1. gaseous MoI4, 10 Pa in 100 Pa N₂: unimolecular rate theory on ωB97M-V//PBE0-D3(BJ) (remark: this method missed its lab check on main-group rates; unsure, as CCSD(T) disagrees) upper bound on the total one-step unimolecular decomposition rate constant, as log10(k/s⁻¹), at 100 °C -10.8, upper bound on the total one-step unimolecular decomposition rate constant, as log10(k/s⁻¹), at 200 °C -5.8, upper bound on the total one-step unimolecular decomposition rate constant, as log10(k/s⁻¹), at 300 °C -2.7, upper bound on the total one-step unimolecular decomposition rate constant, as log10(k/s⁻¹), at 400 °C -0.6, temperature for an upper-limit total one-step unimolecular decomposition rate of 0.01 s⁻¹ 330 °C
2. polar orthorhombic (Pca21) HfO2 with Ce on 6.25% of the cation sites, (111) film at -1% biaxial strain, one quasi-random Hf30Ce2O64 cell: r²SCAN (remark: not checked against measurements) direction-averaged clamped-strain static permittivity 22.2, static dielectric constant normal to the film at fixed strain 23.1, ⟨ε∞⟩ 4.86, static dielectric constant along the long a axis at fixed strain 19.7, ε22(0), electronic plus ionic, at fixed strain 24.0, static dielectric constant parallel to the polarization axis c at constant strain 23.0
3. amorphous In-Ga-Zn oxide (In:Ga:Zn = 2:2:1), Zn atom (neighbours O at 1.95, 1.96, 2.02 and 2.05 Å; nearest metal In at 3.05 Å), defect-free, quenched sample 8: r²SCAN (remark: not checked against measurements; a learned potential made the glass) initial-state Zn 1s core-level shift (CLS) from the mean Zn binding energy in the defect-free film 0.41 eV
4. clean (001) face of HfO₂ in the monoclinic phase, C atom (in C5H7O2; bonded to H and 2 C) of reacted acetylacetone (enol) (split into C5H7O2 (on Hf) and H (on O)), coverage = 0.95/nm2: r2SCAN ΔSCF on r2SCAN+rVV10 geometries (remark: its lab check passed, but had no case like this; the surface is metastable, as it has a lower form; other products may be lower) C 1s core ionization energy (relative to the vacuum level of the surface with no adsorbate, calibrated using one experimental peak) 290.53 eV
5. clean Ru(0001) surface, reaction RuO4 → RuO3* + O* at a full inhibitor layer of benzotriazole (bound by benzotriazole → C6H5N3*; 1.9 per nm²), less one molecule per cell,, surface cell area 1.57 nm²: rev-vdW-DF2//r2SCAN+rVV10 (remark: not checked against measurements; its electronic state is in doubt) reaction energy to the adsorbed products, relative to the separated reactants -4.48 eV
6. (01-12) InF₃ surface, reaction InCl2* + F* + SiCl4(g) → InCl3* + SiFCl3(g) at a top In atom (originally bonded to 6 F), 1.17 nm² supercell: rev-vdW-DF2//r2SCAN+rVV10 (remark: not checked against measurements; a state may be metastable) reaction energy of the ligand's uptake -0.43 eV
7. one Zn atom filling a monovacancy 2.2 Å beneath the W(110) surface: BEEF-vdW on rescaled rev-vdW-DF2 geometries (remark: the same calculation in rev-vdW-DF2 missed its lab check on pure metals) substitutional formation energy E_form (Zn supplied by solid zinc, W removed to solid tungsten) 1.28 eV, segregation energy E_seg with respect to the same type of site at a depth of 4.4 Å (negative if this site is favoured) 0.09 eV
8. Zr₃O (P6₃22), r2SCAN lattice parameters and atomic positions: GGA-PBEsol vF (Fermi-surface average) 2.36 ×10⁵ m/s
9. 2H-aluminium nitride, N antisite on the Al site (N_{Al}), charge -1, spin 1/2, about Cs symmetry, nucleus: Al with 4 N at 1.86 to 1.90 Å, 5.4 Å from the atom with the most spin, mean of 2 alike: PBEsol on HSE06 geometries (remark: the isotropic part lacks core polarization) ²⁷Al isotropic hyperfine coupling constant 2.91 MHz, ²⁷Al dipolar hyperfine coupling b (A∥ = a_iso + 2b) 0.24 MHz
10. metal-insulator-metal stack of monoclinic (010) HfO₂ with (001) TiN electrodes and an additional oxygen dose of 3.7 × 10¹⁴ atoms/cm², O atom (bonded to 1 H at 0.97 Å, 1 Ti at 2.05 Å and 1 Hf at 2.06 Å; bonded to the added H; 2.0 Å into the monoclinic HfO2(010) from the electrode's outer plane) at interstitial H (2.2 Å into the monoclinic HfO2(010) from the electrode's outer plane) in a stack: PBEsol ΔSCF on r2SCAN geometries (remark: atoms' shifts narrowly missed their lab check; one small model of the interface; the shift's zero is unsure by a few tenths of an eV) O 1s binding energy shift referenced to the average in defect-free monoclinic HfO₂(010) at 3–5.5 Å from the metal 0.90 eV, initial-state component of the O 1s CLS vs. the mean line in pristine m-HfO₂(010) at 3–5.5 Å from the metal 0.59 eV, final-state contribution to the O 1s core-level shift relative to the average line 3 to 5.5 Å from the metal in defect-free monoclinic HfO₂(010) 0.31 eV
11. amorphous oxide with a metal composition of In:Ga:Zn = 3:1:2, Zn atom (bonded to 5 O; to 4 O without the defect; 3.43 Å from the defect) at an O vacancy holding one H (charge +1; as H on metal; the missing O was bonded to 1 In, 1 Ga and 2 Zn; nearest metals Ga at 1.7 Å, In at 2.2 Å, Zn at 2.9 Å, Zn at 3.0 Å and Zn at 3.0 Å): r²SCAN (remark: such values missed their lab check; a learned potential made the glass; includes a lasting rearrangement of the glass) ⁶⁷Zn quadrupole coupling C_Q (eQV_zz/h) -22.6 MHz, electric field gradient asymmetry parameter 0.24
12. amorphous In-Zn oxide (In:Zn = 1:1), H atom (of a hydroxyl; nearest O at 1.010 and 1.57 Å; its O has Zn at 2.13 Å (which has 4 O), In at 2.19 Å (6 O), In at 2.20 Å (6 O)) at interstitial H (charge +1; as a hydroxyl; nearest metals Zn at 2.4 Å, Zn at 2.6 Å, In at 2.6 Å, In at 2.8 Å and In at 3.0 Å): r²SCAN (remark: such values missed their lab check, which had only other elements; a learned potential made the glass) C_Q(²H) 0.170 MHz, electric field gradient asymmetry parameter 0.06